crystal, functional, smallest bond length between Ti of the adsorbate and N of the surface [Å], shortest Ti(adsorbate)–Ti(surface) bond length [Å], smallest bond length between N of the adsorbate and Ti of the surface [Å], smallest bond length between Cl of the adsorbate and Ti of the surface [Å], longest intra-adsorbate Ti-N bond length [Å], intra-adsorbate C–N bond length [Å]
Ti(N(CH3)2)2(NH)Cl2 adsorbed on N/Ti-terminated TiN(100), rev-vdW-DF2, 2.12, 2.92, 1.95, 2.45, 2.22, 1.47